First-principles data

DFT (r2SCAN) predicts that Nb on the vanadium site (site 3 of 4) in triclinic AgVO<sub>3</sub> [#1] (1 in 8) has a lattice constant a of 3.584 Å, a lattice constant b of 8.061 Å, a lattice constant c of 9.206 Å, a mean distance from the doped site to its 4 nearest neighbours of 1.892 Å and a change in volume per atom of 1.501 %.
hybrid DFT (HSE06) gives orthorhombic SnSi<sub>5</sub>C<sub>3</sub>Ge<sub>3</sub> [#25] a density of states within about 0.4 eV of the Fermi level of 0.046 states/eV per atom.
hybrid DFT (HSE06) gives orthorhombic VSe [#63] a theoretical widest gap near the Fermi level of 2.465 eV, a theoretical gap between filled and empty levels of 2.465 eV and a largest spin moment on one atom of 2.613 μB.
AM05 gives a neutral vacant Al site in hexagonal Zr<sub>6</sub>FeAl<sub>2</sub> [#189] (27-atom cell) a density of states within about 0.4 eV of the Fermi level of 1.177 states/eV per atom.
PET-MAD-S 1.6+D3(BJ) (machine-learned potential) gives Te on the S site (site 2 of 2) in 4H-SnS<sub>2</sub> [#186] (1 in 16) a substitution energy of 1.00 eV.
PBEsol+D3(BJ) predicts that neutral antisite Al on the P sublattice (site 2 of 3) in orthorhombic Al<sub>7</sub>P<sub>6</sub>As [#44] (28-atom cell) (remark: doubtful: the moment doesn't fit the electron count, so bands are partly filled on this k-mesh) has a net spin moment of the cell of 1.301 μB and a largest spin moment on one atom of 0.132 μB.
DFT (r2SCAN) predicts that cubic VMnFeGa(110) surface [#216] (8.0 Å film) (remark: doubtful) has a work function of 4.50 eV.
DFT-LDA predicts that a (001) film of CoSe<sub>2</sub> (about 10 Å thick, with S for the outermost Se) has a density of states within about 0.2 eV of the Fermi level of 0.763 states/eV per atom, a spin polarisation near the Fermi level of -13.94 % and a largest spin moment on one atom of 0.530 μB.
DFT-LDA predicts that tetragonal PuCu<sub>2</sub>Si<sub>2</sub>(100) surface [#139] (5.9 Å film) (remark: not the ground state) has a net moment of 1.10 μB per atom.
DFT (PBEsol) predicts that neutral antisite Ir on the In sublattice in cubic IrIn<sub>2</sub> [#225] (24-atom cell, Ir-rich) (remark: doubtful) has a defect formation energy of 1.57 eV.
DFT-LDA predicts that a sheet of monoclinic W<sub>4</sub>MoS<sub>6</sub>Te<sub>4</sub> [#8] (1 layer) has a mean electron mass of 0.66 electron masses.
DFT (PBEsol) predicts that rhombohedral Fe<sub>3</sub>Ir [#166] has a bulk modulus of 225 GPa.
DFT (r2SCAN) predicts that neutral antisite Mo on the Ag sublattice in orthorhombic Mo<sub>4</sub>Pt<sub>3</sub>Ag [#35] (32-atom cell) has a density of states within about 0.4 eV of the Fermi level of 0.589 states/eV per atom.
hybrid DFT (HSE06) predicts that tetragonal TaWSi<sub>4</sub>(110) surface [#123] (6.8 Å film) has a work function of 4.27 eV.
DFT (PBEsol) predicts that monoclinic Nb<sub>3</sub>VO<sub>10</sub> [#6] (remark: doubtful: it includes the strain energy of another functional's geometry) has an energy of mixing from V2O5 and Nb2O5 in the Pmmn structure of 13.21 meV/atom.
PBEsol+D3(BJ) predicts that neutral antisite Be on the Cd sublattice in trigonal BeCdSSe [#156] (36-atom cell, from the pure elements) (remark: doubtful: it includes the strain energy of another functional's geometry) has a defect formation energy of -0.59 eV.
AM05 gives cubic Ti<sub>3</sub>In(110) surface [#225] (6.9 Å film) (remark: doubtful: the cell's symmetry or starting geometry may have kept it from a lower structure) a largest spin moment on one atom of 1.323 μB.
DFT (PBEsol) gives a neutral vacant S site (site 2 of 4) in monoclinic CaB<sub>2</sub>S<sub>4</sub> [#9] (42-atom cell) a theoretical widest gap near the Fermi level of 2.275 eV and a theoretical gap between filled and empty levels of 2.275 eV.
DFT (r2SCAN) predicts that monoclinic Be<sub>2</sub>Cd<sub>2</sub>Zn<sub>3</sub>S<sub>7</sub> [#8] has a lattice constant a of 12.57 Å, a lattice constant b of 3.757 Å and a lattice constant c of 11.55 Å.
hybrid DFT (HSE06) gives rhombohedral Cr<sub>2</sub>C [#166] a density of states within about 0.4 eV of the Fermi level of 0.554 states/eV per atom.
PBEsol+SOC gives V3Ir5 [Amm2] a density of states within about 0.4 eV of the Fermi level of 0.865 states/eV per atom.
PET-MAD-S 1.6 (machine-learned potential) gives orthorhombic MgSc<sub>3</sub>In [#63] (remark: without LO-TO splitting) a top optical phonon of 264 cm⁻¹.
r²SCAN+D3(BJ) gives triclinic WSnS<sub>2</sub>Te<sub>2</sub> [#1] a density of states within about 0.4 eV of the Fermi level of 0.289 states/eV per atom.
rVV10 predicts that trigonal Mg<sub>2</sub>MnI<sub>6</sub> [#162] has an elastic constant C44 of 6.36 GPa, a largest spin moment on one atom of 4.514 μB and a Poisson's ratio (Hill average) of 0.282.